Calculated properties

Q: What does r2SCAN + spin-orbit coupling give for Cu2Pd8Ni (space group C2/m)?
A: The MAE/V is 0.42 MJ/m³, the anisotropy energy E_ani is 0.40 meV per magnetic atom, the anisotropy field is 4.5 T, the magnetic hardness parameter κ is 3.09 and the theoretical (BH)_max is 11 kJ/m³.

Q: What does r2SCAN with HSE06 band edges give for an O interstitial (O_i) in Mo4ThRb4O16 (space group C2/c)?
A: The (+/2+) thermodynamic transition level above the valence band edge is 0.14 eV.